First-principles data

According to DFT (r2SCAN), an In atom (bonded to 6 O; 2.79 Å from the defect) at interstitial H (charge +1; as a hydroxyl; nearest metals In at 2.7 Å, In at 2.7 Å, In at 2.8 Å, In at 3.2 Å and Ga at 3.4 Å) in amorphous In-Ga-Zn oxide (In:Ga:Zn = 2:1:1) (remark: such values missed their lab check, which had only other elements; a learned potential made the glass) has a ¹¹⁵In nuclear quadrupole coupling constant (C_Q) of -124 MHz and a quadrupolar asymmetry parameter ηQ of 0.67.